Compound & Space group & Case & Functional & avg. transverse strain ε$_T$ [%] \\
\hline
FeCoPtNi5 & P4/mmm & -2.4% uniaxial strain along [110] & GGA-PBE & 0.676 \\